DFT results

According to r2SCAN+U, LiCoF4 in P21/c has a magnetic moment per atom of 0.00 μB/atom.
At the GGA-PBE level, Sr2CuTaO6 in R-3 shows a largest site-resolved magnetic moment of 0.84 μ_B, a saturation magnetisation μ_0M_s of 0.00 T and an energy by which FM order is favored over the best competing order of -130.4 meV per magnetic atom.
According to r²SCAN, SrCuMnF7 in C2/c has a theoretical density of 3.93 g/cm³, an E_hull (compound itself excluded from the hull) of 33 meV atom⁻¹ and a cohesion energy of 4.44 eV per atom.
According to GGA-PBE, ReTeS in F-43m has a theoretical minimum direct energy gap of 0.71 eV.